First-principles data

According to r2SCAN meta-GGA, YPdSi₂ (space group R3̄m) (at the lattice parameters of YPdGe₂) has a mean density of states in a window of roughly ±0.2 eV centred on EF of 0.348 states/eV per atom, a mean Fermi velocity ⟨vF⟩ of 6.420 10⁵ m/s, a direction-averaged Drude plasma frequency of 4.680 eV, an intraband plasma energy for polarisation parallel to the basal plane of 4.747 eV, a Drude plasma energy ħω_p along the c axis of 4.542 eV and a directionally averaged resistivity–mean free path product of 15.64 10⁻¹⁶ Ω m².